LAK on r2SCAN geometries predicts that an O atom (bonded to 2 Ga and 1 Zn at 1.87 to 1.97 Å) in low-density amorphous InGaZnO4 (5.24 g/cm³) (defect-free, quenched sample 1) (remark: such values missed their lab check; a learned potential made the glass) has a quadrupole coupling C_Q of ¹⁷O of 3.58 MHz.